{"compound": "NiPt2Si4", "space_group": "R-3m", "system": "(11-20) face, 9.4 Å film", "method": "HISS", "vacuum work function [eV]": 5.03}
{"compound": "LaRuGe3", "space_group": "I4mm", "system": "neutral La vacancy, 25-atom cell", "method": "rev-vdW-DF2", "N(E) within ~0.4 eV of E_F [states/eV per atom]": 0.500}